{"formula": "TaAs₂ (tantalum diarsenide)", "sg": "C2/m, no. 12", "case": "point defect Pᵢ×, 36-atom cell, As-rich", "xc": "BEEF-vdW", "remark": "doubtful: it includes the strain energy of another functional's geometry", "defect formation energy [eV]": 4.52}
{"formula": "AgIn₃", "sg": "Pm-3m, no. 221", "case": "point defect V_{In}× (10-fold site), 24-atom cell, In-rich", "xc": "DFT (PBEsol)", "remark": "doubtful", "defect formation energy [eV]": 0.22}
{"formula": "La₂Ru₂GeSi", "sg": "P4mm, no. 99", "case": "point defect Ge_{Si}×, 24-atom cell, from the pure elements", "xc": "HSE06 hybrid DFT", "remark": "doubtful: it includes the strain energy of another functional's geometry", "defect formation energy [eV]": 0.31}
{"formula": "Zn₇S₅Te₂", "sg": "Cm, no. 8", "case": "point defect Zn_{Te}× (site 1 of 2), 28-atom cell, from the pure elements", "xc": "PET-OMat-S (machine-learned potential)", "defect formation energy [eV]": 3.06}